When Ni(CH2CHCH2)Cp adsorbed on Al/Ni-terminated NiAl(110) is calculated with rev-vdW-DF2, the longest Ni-C bond length within the adsorbate is 2.15 Å and the longest C-C bond length within the adsorbate is 1.44 Å.